Cd2Cs2OSe2(010) [C2/m] (6.5 Å thick layer) was studied in r²SCAN, where its ionisation energy equals 4.52 eV.
AuLaS2(001) [Pmma] (5.8 Å thick layer) was studied in r²SCAN+rVV10+SOC, where its ionisation energy equals 4.38 eV.